[r2SCAN] Sc3Mn4Ge4 [Immm]: elastic tensor component C44 = 48.3 GPa, elastic tensor component C55 = 57.2 GPa, elastic tensor component C66 = 79.0 GPa